First-principles data

monoclinic HfO₂ (P2₁/c), Ni-for-Hf substitution, net spin 2 μB at charge +2 and 1 μB at charge +1 / HSE06 (remark: the same atoms are lower as another defect; such energies were too low in their lab check) / vertical emission energy for recombination of a conduction band electron with the defect in charge state +2: 4.40 eV